Computed values

r2SCAN+U+rVV10 predicts that RbMgMoCl6 (space group P312) has a mh (∥ ab) of 9.0 m0 and a hole effective mass along the c axis of 9.1 m0.

r2SCAN+rVV10 gives BaSrCu3 (space group P3m1) a Sr quadrupolar coupling magnitude of 22.5 MHz and a highest nuclear quadrupole resonance frequency of strontium of 3.75 MHz.